Computed values

Within r²SCANh, SnSr₂ (space group Fm3̄m) is found to have a calculated band-gap energy of 1.09 eV.

Within HSE06, AlRhPdZn (space group F-43m) (remark: without LO-TO splitting) is found to have a top zone-centre optical mode of 276 1/cm.

Within HSE06, CoNi₈Pd₃ (space group C2/m) is found to have a net magnetization of 0.89 μB per atom.

Within PBEsol+DMFT, Al₂MnS₂Se₂ (space group P1) is found to have a largest persistent d-electron local moment in the paramagnet of 4.808 μB and a maximum equal-time d-shell moment of 4.828 μB.

ordered Sn₀.₂₅Ge₀.₁₂₅Si₀.₆₂₅ (space group P3m1) was studied in LDA, where its formation energy per atom equals 0.15 eV atom⁻¹.

ordered FrCs₀.₅K₁.₅Cl₃ (space group C2/m) was studied in PBEsol, where its elastic-constant Debye temperature TD equals 149.4 K.

Within PET-MAD-S 1.6 (machine-learned potential), GaAg3 (space group Pm-3m) (remark: without LO-TO splitting) is found to have a top zone-centre optical mode of 154 1/cm.

CdClI (space group P3m1) was studied in r²SCAN+rVV10, where its density equals 5.044 g/cc, its mean nearest-neighbour (NN) spacing equals 2.789 Å, its length of lattice vector a equals 4.069 Å, its c-axis lattice parameter equals 6.309 Å and its avg. NN distance at the Cd site (6 neighbors) equals 2.827 Å.

Within r2SCAN, AlCuSTe (space group Cc) is found to have an average distance between Te and its 4 nearest neighbours of 2.601 Å.

Ag₂SSnTe₂ (space group Cmc2₁) was studied in PET-OMat-S (machine-learned potential), where its volume per atom equals 30.9 Å3/atom.

Within PET-OMAD-S (machine-learned potential), Ir₂Se₄Zn (space group Fd3̄m) is found to have a volume per atom of 20.3 Å3/atom.

Within GW (G0W0 from PBEsol), MnGa (space group Pm-3m) is found to have a calculated band-gap energy of 0.00 eV.

GePbS4 (space group I-4) was studied in r2SCAN (remark: doubtful), where its electron effective mass m* equals 0.41 m0.

In₃Nb (space group Fmmm) was studied in PET-OMat-S (machine-learned potential), where its volume per atom equals 21.4 Å3/atom.

Mg₂S₅SeZn₄ (space group Pmm2) was studied in PBEsol, where its formation energy per atom equals -0.82 eV atom⁻¹.

AuIn₂La₃ (space group P4/mmm) was studied in r²SCAN+D3(BJ)-ATM, where its average DOS within approximately ±0.2 eV of the Fermi level equals 0.838 states/eV per atom.

AlNSiZr (space group P6₃mc) was studied in PBEsol, where its formation energy per atom equals -0.41 eV atom⁻¹.

Cs₂F₆NaRh (space group Fm3̄m) was studied in r2SCAN, where its volume per atom equals 16.6 Å3/atom.

LiMgPtSb (space group F-43m) was studied in HSE06, where its formation energy per atom equals -0.73 eV atom⁻¹.

CaLuS₂ (space group R3̄m) was studied in rev-vdW-DF2, where its formation energy per atom equals -2.23 eV atom⁻¹.

Within LDA, Pt10SiGe (space group P-1) is found to have a calculated band-gap energy of 0.00 eV.

AuCoPd₂ (space group P4/mmm) was studied in HSE06, where its C13 equals 137.1 GPa, its C33 equals 143.3 GPa, its C44 equals 57.90 GPa, its maximum site-projected spin moment equals 2.441 μB, its isotropic Poisson ratio (VRH) equals 0.422 and its longitudinal sound velocity vl (polycrystalline) equals 3.501 km/s.

Sr2AuO2Cl (space group R-3m) was studied in r2SCAN (remark: doubtful), where its orientationally averaged effective hole mass (harmonic average) equals 6.252 m0.

At₃Ga₂ (space group I4₁/amd) was studied in PET-MAD-S 1.6 (machine-learned potential), where its volume per atom equals 37.7 Å3/atom.